First-principles data

We ran RPBE//rev-vdW-DF2 on the reaction SiH2* → SiH* + H* on Si-terminated ZrSi2(021) (axes c < a < b) (remark: not checked against measurements) and found that its energy change of the surface reaction, each species adsorbed on its own is -0.48 eV.
We ran r²SCAN+rVV10 on orthorhombic Pca2₁ Hf0.5Zr0.5O2 (film orientation (011), 0% biaxial strain, Hf16Zr16O64 simulation cell, one quasi-random structure) and found that its effective CN of Hf is 6.8, its average length of bonds to Hf is 2.134 Å, its effective CN of Zr is 6.8, its average length of bonds to Zr is 2.146 Å, its effective CN of O is 3.4 and its average length of bonds to O is 2.138 Å.
When copper replacing bismuth (Cu(Bi)) in alpha-bismuth telluride (best-case growth conditions for incorporation, μ_Cu = -0.14 eV and μ_Bi = -0.67 eV with the elemental standard states as zero) is calculated with r²SCAN+rVV10 with HSE06 band edges + a hydrogenic model with r²SCAN's band mass (remark: not checked against measurements), the defect formation energy of the 0 charge state for EF at the valence band edge is 1.41 eV and the defect formation energy of the -1 charge state for EF at the valence band edge is 1.41 eV.
When a free-standing 2.27 nm thick (110) film of WSi2 (space group I4/mmm) (10 atomic layers) is calculated with RPBE on rescaled r²SCAN geometries (remark: this method missed its lab check on elements' work functions), the work function is 4.14 eV.
When the reaction Al(Me-amd)Cl2* → AlCl2* + Me-amd* on Al/Rh-terminated RhAl(110) (Me-amd: N,N'-dimethylacetamidinate) is calculated with harmonic transition-state theory on rev-vdW-DF2 (remark: this method missed its lab check on barriers), the log10 of the forward rate constant in s⁻¹ at 200 °C is 11.6, the log10 of the forward rate constant in s⁻¹ at 300 °C is 11.9, the log10 of the forward rate constant in s⁻¹ at 400 °C is 12.1 and the log10 of the fraction of gas-phase collisions with the surface that lead to reaction at 300 °C is 0.0.
We ran HSE06 on r²SCAN geometries on an O atom (bonded to 2 In, 1 Ga and 1 Zn; to 1 In, 1 Ga and 1 Zn without the defect; 2.40 Å from the defect) at an O vacancy (charge 0; the missing O was bonded to 1 In and 3 Ga; nearest metals Ga at 1.4 Å, Ga at 1.5 Å, Ga at 2.4 Å, In at 2.4 Å and Ga at 3.2 Å) in amorphous In-Ga-Zn-O (In:Ga:Zn = 1:3:2) (remark: such values missed their lab check; a learned potential made the glass) and found that its ¹⁷O NMR quadrupolar coupling parameter C_Q is 1.02 MHz.
When a surface Rh atom (bonded to 9 Rh, and to N of the adsorbate; 0.1 Å above the adsorbate-free surface's top heavy atom; one of 2 alike) beside intact adsorbed NH2 on clean Rh(111) (areal coverage of 1.01 per square nanometer) is calculated with r²SCAN ΔSCF on r²SCAN+rVV10 geometries, the Rh 3d5/2 binding energy (referenced to the Fermi level, calibrated to one measured line) is 307.16 eV, the Rh 3d5/2 BE shift from the substrate signal is -0.06 eV, the Rh 3d5/2 initial-state shift vs. the substrate line is -0.19 eV and the relaxation contribution to the Rh 3d5/2 chemical shift with respect to the substrate peak is 0.13 eV.
When the fragmentation of adsorbed CH3NCH into CH3N and CH adspecies on Si-terminated NbSi2(10-12) is calculated with harmonic transition-state theory on rev-vdW-DF2 (remark: this method missed its lab check on barriers), the log10 of the forward rate constant in s⁻¹ at 200 °C is 7.0, the log10 of the forward rate constant in s⁻¹ at 300 °C is 8.2, the log10 of the forward rate constant in s⁻¹ at 400 °C is 8.9 and the log10 of the reverse reaction rate per site in s⁻¹ at unit coverages and 300 °C is -1.5.
We ran optB88-vdW//rev-vdW-DF2 on the dissociation step *CH2C(O)CHC(O)O → *CH2C(CH)O + *CO2 on the (111) facet of Cu (remark: not checked against measurements) and found that its energy change of the surface reaction, each species adsorbed on its own is 0.70 eV.
When a Zn atom (bonded to 4 O at 1.92 to 2.11 Å) in amorphous In-Ga-Zn-O (In:Ga:Zn = 3:1:1) (quenched sample no. 3, free of defects) is calculated with HSE06 on r²SCAN geometries (remark: such values missed their lab check; a learned potential made the glass), the ⁶⁷Zn quadrupole coupling constant (C_Q) is -31.5 MHz.
When the vapor-phase conversion of TiI4 and BCl3 into TiClI3 and BCl2I by exchange of ligands is calculated with ωB97X-D3(BJ), the reaction entropy ΔSr (298 K, 1 bar) is 28.0 J/(mol K) and the ΔZPVE from reactants to products is -0.8 kJ/mol.
When Nb on Zr's site next to Si on Zr's site in monoclinic ZrO2 (space group P21/c) (charge -1, C1 symmetry, local vibrational mode: the 2nd highest of 2, mainly a stretch of O-Si) is calculated with PBEsol at r²SCAN's lattice (remark: its lab check passed, but had no case like this), the harmonic wavenumber ν̃ is 823 cm⁻¹.
We ran HSE06 on interstitial B in diamond cubic Si (space group Fd-3m) (charge 0, spin 1/2, about Cs symmetry, nucleus: Si with 1 B at 1.98 Å and 3 Si at 2.36 to 2.52 Å, part of the defect, 1.98 Å from the atom with the most spin) (remark: this charge is never the stable one; the isotropic part lacks core polarization) and found that its ²⁹Si a_iso is -29.3 MHz and its anisotropic ²⁹Si hyperfine constant b (A∥ = a + 2b) is -11.8 MHz.
When tetragonal (P42/nmc) HfO2 with Ca on 3.12% of the cation sites and compensating vacancies on 1.56% of the O sites (clamped to the polar phase's (111) plane at +2% biaxial strain, in its own lowest orientation, one quasi-random Hf31CaO63 cell) is calculated with LDA (remark: the same calculation in r2SCAN+rVV10 missed its lab check; the tetragonal cell is distorted, and is tetragonal only on average), the relative energy (polar Pca2_1 film = 0) is 26.6 meV per formula unit.
We ran rev-vdW-DF2 on splitting of chemisorbed SiClI2 into adsorbed SiI2 and a chlorine adatom on Si-terminated NiSi2(111) (remark: a reactant or product has no intact minimum) and found that its r(Cl···Si) of the scissile bond in the transition structure is 2.85 Å, its transition-state imaginary-mode wavenumber with immobile slab atoms, sign dropped is 62 cm⁻¹, its net charge on the adsorbate at the saddle point (Bader partitioning) is -0.64 e and its zero-point energy contribution to the forward activation barrier is -0.03 eV.
We ran a collision-limit estimate on ωB97M-V//PBE0-D3(BJ) on the gas-phase reaction GaI3 → GaI2 + I (remark: not checked against measurements) and found that its upper bound on log10(k∞/s⁻¹) at 200 °C is -10.7, its upper bound on log10(k∞/s⁻¹) at 300 °C is -5.8 and its upper bound on log10(k∞/s⁻¹) at 400 °C is -2.4.
We ran ωB97M-V//ωB97X-D3(BJ) on the gas-phase DEA reaction GeH2I2 + e⁻ → GeHI2 + H⁻ (remark: not checked against measurements) and found that its thermochemical reaction threshold ΔE(0 K) is 2.44 eV.
We ran rev-vdW-DF2 on Ti(N(CH3)2)2(C2H5)Cl adsorbed on Al-terminated γ-TiAl(110) and found that its net atoms-in-molecules (AIM) charge of the adsorbate is -1.55 e, its work function shift on adsorption at 1 adsorbate per 1.83 nm² is -0.47 eV and its wavenumber of the stiffest harmonic adsorbate mode is 3058 cm⁻¹.
When the Mg_Co defect 0.1 Å beneath the Co/Si-terminated (100) surface of CoSi (structural relaxation displaces magnesium from the site) is calculated with RPBE on rescaled rev-vdW-DF2 geometries (remark: the same calculation in rev-vdW-DF2 missed its lab check on pure metals; the clean slab may be magnetic), the Mg-on-Co substitutional formation energy E_form with chemical potentials from the elemental solids (Co ferromagnetic) is 0.39 eV.
When F at an interstitial site in amorphous In-Zn oxide (In:Zn = 2:1 at. ratio) (site where it relaxes to a fluoride ion in the -1 charge state, F coordinated to Zn (2.01 Å) and In (2.24 Å), Fermi level at the CBM, relative to ½F2) is calculated with HISS (remark: a learned potential made the glass; not checked against measurements; one site in one model), the defect formation energy E^f[X^q] for q = -1 is -4.01 eV.
We ran scalar-relativistic MP2 on an isolated pair of neutral Sc and Ni atoms (lowest electronic state found, relative to the separate atoms) (remark: not checked against measurements) and found that its energy relative to the separated atoms at R = 0.25 Å is 6664.7 eV, its energy relative to the separated atoms at R = 0.3 Å is 4270.1 eV, its energy relative to the separated atoms at R = 0.35 Å is 2877.4 eV, its energy relative to the separated atoms at R = 0.4 Å is 2033.3 eV, its energy relative to the separated atoms at R = 0.45 Å is 1484.8 eV and its energy relative to the separated atoms at R = 0.5 Å is 1072.9 eV.
When the CH/Al3Sc(111) adsorption system (Al/Sc-terminated, 13.8 Al/nm² preadsorbed) (supercell area of 1.16 nm²) is calculated with rev-vdW-DF2, the shortest C–Al bond length between adsorbate and surface is 2.00 Å, the shortest C–Sc bond length between adsorbate and surface is 2.73 Å and the intra-adsorbate C–H bond length is 1.11 Å.
We ran ωB97M-V/SMD//B3LYP-D4 on the aqueous cleavage of the B-O bond of [B(OH)2F-OSiH3]⁻ (a cluster model of borosilicate glass) by OH⁻ (3 further explicit waters, etchant at 1 mol/L, dissociative path) (remark: this method missed its lab check; continuum solvation is poor at so high a charge) and found that its electronic energy ΔE of the prereaction complex referenced to the free reactants is -37.5 kJ/mol, its electronic energy of the first transition state relative to the separated reactants (B-O breaks) is 10.3 kJ/mol, its electronic energy of the intermediate relative to the separated reactants (with the bond broken and nothing in its place) is -29.3 kJ/mol, its electronic energy of the second transition state relative to the separated reactants (B-O forms and 2 H transfers) is 11.8 kJ/mol and its relative electronic energy of the product complex (separated reactants set to zero) is -62.3 kJ/mol.
When zinc replacing indium (Zn(In)) in zinc-blende indium arsenide (Δμi = 0 for all elements, relative to the elemental phases) is calculated with HSE06 (remark: not checked against measurements), the defect formation enthalpy with the Fermi energy at midgap is 0.62 eV, the energetically most favorable charge state, Fermi level halfway between VBM and CBM is -1 e and the defect formation energy of the -1 charge state for EF at the valence band edge is 0.83 eV.
We ran harmonic transition-state theory on RPBE//rev-vdW-DF2 on the reaction CH3OH* → CH3* + OH* on Mo(111) and found that its log10 of the forward rate constant in s⁻¹ at 200 °C is -0.2, its log10 of the forward rate constant in s⁻¹ at 300 °C is 2.0, its log10 of the forward rate constant in s⁻¹ at 400 °C is 3.5, its log10 of the reverse reaction rate per site in s⁻¹ at unit coverages and 300 °C is -9.8 and its log10 of the fraction of gas-phase collisions with the surface that lead to reaction at 300 °C is -11.0.
When the gas-phase reaction [BCl2(OEt)]2 → 2 BCl2(OEt) is calculated with ωB97M-V//PBE0-D3(BJ) (remark: not checked against measurements), the enthalpy change of dissociation at 298 K is 46.8 kJ/mol, the Gibbs free energy of reaction at 298 K and 1 bar is -19 kJ/mol, the Gibbs free energy of reaction at 500 K and 1 bar is -64 kJ/mol and the Gibbs free energy of reaction at 700 K and 1 bar is -107 kJ/mol.
When the reaction Ga(CH3CN)* + 3 F* → Ga vacancy + GaF3(CH3CN)(g) at a top Ga atom (originally bonded to 3 F and 2 O) on surface-fluorinated β-Ga2O3(010), 11.6 F nm⁻² (1.37 nm² supercell) is calculated with ωB97M-V//r²SCAN+rVV10 (remark: not checked against measurements; the surface is metastable, as it has a lower form), the energy to desorb the etch product is 5.19 eV.
We ran r²SCAN+rVV10 on the reaction O-H* + HfCpCl3 → O-HfCl3* + CpH (HfCpCl3 = trichloro(cyclopentadienyl)hafnium) at a full inhibitor layer of bis(dimethylamino)dimethylsilane (bound by SiMe2(NMe2)2 + H* → SiC4H12N* + C2H7N; 2.1 per nm²) on amorphous SiO2 with 4.1 OH per nm² (1.45 nm² cell) (remark: not checked against measurements; an unconfirmed saddle; one patch of a glass that a learned potential made; the slab has a lower form) and found that its TS energy relative to separated reactants is 1.27 eV, its surface reaction barrier starting from the adsorbed state is 2.03 eV and its ETS(inhibited) − ETS(uninhibited), each at its best site is 1.29 eV.
When NaCl-type GaN with 12.5% Zn and 4.17% Mo substitution on the cation sublattice (fully relaxed, single Ga40Zn6Mo2N48 SQS) is calculated with r2SCAN (remark: not checked against measurements), the a is 4.251 Å.
When an O atom (bonded to 1 In and 3 Zn; 2.66 Å from the defect) at an O vacancy holding two H (charge 0; as two H on metals; the missing O was bonded to 2 In and 2 Zn; nearest metals Zn at 1.8 Å, In at 2.2 Å, In at 2.4 Å, Zn at 3.0 Å and Ga at 3.4 Å) in amorphous In-Ga-Zn oxide (In:Ga:Zn = 1:1:2) is calculated with LAK on r²SCAN geometries (remark: such values missed their lab check; a learned potential made the glass), the ¹⁷O NMR quadrupolar coupling parameter C_Q is 1.15 MHz.
We ran PBE0-D3(BJ)//ωB97X-D3(BJ) on the gas-phase DEA reaction PtOCl + e⁻ → PtCl + O⁻ (remark: not checked against measurements; a ground state's spin is unsure) and found that its thermochemical reaction threshold ΔE(0 K) is 2.58 eV.
When Si-C bond breaking by acid hydrolysis (H3O⁺, aqueous) in the SiF3-CH3 cluster model of a low-dielectric-constant organosilicate (6 additional explicit H₂O, etchant at 1 mol L⁻¹, associative reaction path) is calculated with LC-ωPBE-D3(BJ)/SMD//B3LYP-D4 (remark: this method missed its lab check; probably too high, as the hydronium must stay beside the bond), the free energy of activation ΔG_act (25 °C, max. rise from reactants or any prior minimum) is 154.9 kJ/mol and the log10 of the Eyring rate constant per bond (s⁻¹) at 25 °C and 1 M etchant is -14.3.